Simulation summary

Calculations on *CH3CHCH3 → *CH3CHCH2 + *H on the Si/Ti-terminated Ti5Si3(0001) facet with harmonic transition-state theory on rev-vdW-DF2 (remark: this method missed its lab check on barriers; the program warned about an electronic state; the barrier may be too low, as DFT didn't follow the whole path) yield a log10 of the forward rate constant in s⁻¹ (200 °C) of 5.5, a log10 of the forward rate constant in s⁻¹ (300 °C) of 6.8, a log10 of the forward rate constant in s⁻¹ (400 °C) of 7.7 and a log10 of the backward rate constant in s⁻¹ (300 °C, per site at unit coverages) of -1.6.
With r²SCAN, we obtain for Sb on Si's site next to interstitial C in diamond cubic Si (Fd-3m) (in its lowest form at each charge) a lowest principal value of the elastic dipole (positive if it expands the crystal) (charge +1, Fermi level at the valence band top) of 3.6 eV, a middle principal value of the elastic dipole (positive if it expands the crystal) (charge +1, Fermi level at the valence band top) of 11.5 eV and a highest principal value of the elastic dipole (positive if it expands the crystal) (charge +1, Fermi level at the valence band top) of 22.6 eV.
Calculations on the surface step C2H5* + O* → CH3CH* + OH* on the (100) face of rhodium with optB88-vdW//rev-vdW-DF2 (remark: not checked against measurements) yield a reaction energy (each species adsorbed separately) of -0.27 eV.
Calculations on an adlayer of dmbd on Al/Ru-terminated RuAl(110) (1.77 nm² cell, dmbd: 2,3-dimethylbutadiene) with RPBE//rev-vdW-DF2 (remark: not checked against measurements) yield a mean adsorption energy per adsorbate (negative if bound) (0.6 per nm²) of -0.78 eV, a mean adsorption energy per adsorbate (negative if bound) (1.1 per nm²) of -0.76 eV, a mean adsorption energy per adsorbate (negative if bound) (1.7 per nm²) of -0.60 eV, a mean adsorption energy per adsorbate (negative if bound) (2.3 per nm²) of -0.48 eV and a mean adsorption energy per adsorbate (negative if bound) (3.9 per nm²) of 0.95 eV.
With PBEsol on HSE06 geometries, we obtain for the O(C)–Ti(Si) pair in 4H-silicon carbide (4H polytype, charge -1, spin 1/2, on the hexagonal site of C and the quasi-cubic site of Si, about Cs symmetry, nucleus: C with 3 Si at 1.84 to 1.86 Å and 1 Ti at 2.30 Å, 2.3 Å from the atom with the most spin) an isotropic ¹³C hyperfine coupling a of -9.61 MHz, an axial ¹³C hyperfine coupling b (A∥ = a + 2b) of -0.48 MHz and a net spin on the atom (in its Voronoi cell) of 0.008 electrons.
With LAK on r2SCAN geometries, we obtain for an In atom (bonded to 4 O and 1 H; to 4 O without the defect; 2.24 Å from the defect) at interstitial H (charge -1; as H on metal; nearest metals Zn at 1.7 Å, In at 2.1 Å, In at 2.2 Å, In at 3.0 Å and In at 3.0 Å) in amorphous In-Zn oxide (In:Zn = 2:1) (remark: such values missed their lab check, which had only other elements; a learned potential made the glass; usually not the lowest form at this charge) a quadrupole coupling C_Q of ¹¹⁵In of 160 MHz.
With r²SCAN, we obtain for an In atom (neighbours O at 2.16, 2.19, 2.19 and 2.20 Å; H at 1.82 Å; nearest metal Ga at 3.37 Å; 1.82 Å from the defect) at interstitial H (charge -1; as H on metal; nearest metals In at 1.8 Å, Zn at 2.2 Å, In at 2.8 Å, In at 3.2 Å and In at 3.2 Å) in amorphous In-Ga-Zn-O (In:Ga:Zn = 10:1:1) (remark: such values missed their lab check, which had only other elements; a learned potential made the glass; usually not the lowest form at this charge; includes a lasting rearrangement of the glass; the sign means little, as η is near 1) a quadrupole coupling C_Q of ¹¹⁵In of -265 MHz and a field-gradient asymmetry η of 0.91.
Calculations on the reaction GaEt3 → GaEt2* + Et* (dissociative adsorption) on bare α-Al2O3(0001) (1.37 nm² cell) with r2SCAN+rVV10 yield a length of the new Ga-O bond in the product of 2.00 Å and a length of the new C-Al bond in the product of 1.98 Å.